DFT results

Compound  Symmetry  Method  Remark  Mixing energy relative to Ba2SrIn2As4 and Ba2SrIn2P4 in the C2/m structure [meV atom⁻¹]
As3Ba2In2PSr  Cm, monoclinic  r2SCAN+D3(BJ)-ATM+SOC  doubtful: it includes the strain energy of another functional's geometry  5.594
As2Ba2In2P2Sr  Cm, monoclinic  rev-vdW-DF2  doubtful: it includes the strain energy of another functional's geometry  4.498